Simulation summary

hydroxylated α-cristobalite SiO₂(101) (single silanols, 4.9 OH/nm²), band of the Mo-O stretch of O bonded to Mo (mixed with the Si-O stretch of O bonded to Mo and Si; the lower in wavenumber of 2 such; one mode per cell) at the reacting site after the step O-MoOCl3* + H → O-MoOCl2* + HCl (earlier: MoOCl4 binds at O-H and loses Cl as HCl), slab model with a cell area of 1.6 nm²
functional: GGA-PBEsol
remark: such values missed their lab check in r2SCAN+rVV10; the product may have lower forms
harmonic wavenumber: 985 cm-1